Computed values

According to HSE, the (100) surface of Pb4CdS5 (space group Immm) (8.2 Å film) has a specific surface energy of 0.25 J m⁻².
At the HISS level, rhombohedral ZnSe(11-20) (space group R3m) (8.0-Å-thick slab) (remark: doubtful: it includes the strain energy of another functional's geometry) shows a specific surface energy of 0.39 J m⁻². Experiment gives ZnSe (F-43m) a surface energy of 0.6 J/m² ((110) face, fracture energy, fracture experiments).
At the GGA-PBEsol level, the (100) surface of YPtZnAl2 (space group I4mm) (8.2 Å film) shows a specific surface energy of 1.49 J m⁻².
According to HSE, the (11-20) surface of SrAg2Zn (space group R3m) (9.1 Å film) (remark: doubtful: it includes the strain energy of another functional's geometry) has a specific surface energy of 0.69 J m⁻².
According to r²SCAN, tetragonal Sc<sub>5</sub>PSe<sub>4</sub>(100) (space group I4/m) (4.3-Å-thick slab) has a specific surface energy of 0.92 J m⁻².
According to EAM (force field), tetragonal WPt<sub>5</sub>Cu<sub>4</sub>(110) (space group P4/mmm) (3.9-Å-thick slab) has a specific surface energy of 2.46 J m⁻².
At the r²SCAN level, orthorhombic Pb<sub>4</sub>S<sub>3</sub>Se(010) (space group Pmmn) (9.0-Å-thick slab) shows a specific surface energy of 0.28 J m⁻².
At the HSE level, hexagonal Hf<sub>2</sub>Fe<sub>3</sub>Sn(10-10) (space group P6<sub>3</sub>/mmc) (13.1-Å-thick slab) (remark: doubtful: it includes the strain energy of another functional's geometry) shows a specific surface energy of 2.17 J m⁻².
According to MACE-MPA-0 (machine-learned potential), tetragonal CaScSe<sub>2</sub>(110) (space group P4/mmm) (5.6-Å-thick slab) has a specific surface energy of 0.35 J m⁻².
At the rMS-RPBEl level, tetragonal Ta<sub>2</sub>MoGa(110) (space group P4/mmm) (7.0-Å-thick slab) (remark: doubtful: it includes the strain energy of another functional's geometry) shows a specific surface energy of 2.14 J m⁻².
At the PBEsol+SOC level, orthorhombic UBN(100) (space group Cmcm) (3.5-Å-thick slab) (remark: doubtful: it includes the strain energy of another functional's geometry) shows a specific surface energy of 2.72 J m⁻².
At the HSE level, hexagonal LaNiGe(11-20) (space group P6<sub>3</sub>/mmc) (8.2-Å-thick slab) (remark: doubtful: it includes the strain energy of another functional's geometry) shows a specific surface energy of 1.34 J m⁻².
According to r2SCAN+D3(BJ)-ATM, hexagonal Cu<sub>5</sub>In(10-10) (space group P-62m) (4.0-Å-thick slab) has a specific surface energy of 1.88 J m⁻².
According to MACE-MPA-0 (machine-learned potential), the (001) surface of CoNiSi2 (space group P21) (13.3 Å film) has a specific surface energy of 1.46 J m⁻².
At the r²SCAN level, the (010) surface of Zr4TiZn (space group Cmmm) (12.9 Å film) shows a specific surface energy of 1.72 J m⁻².
According to HSE, monoclinic ScCoTiSi<sub>2</sub>(010) (space group C2/m) (7.7-Å-thick slab) (remark: doubtful: it includes the strain energy of another functional's geometry) has a specific surface energy of 2.44 J m⁻².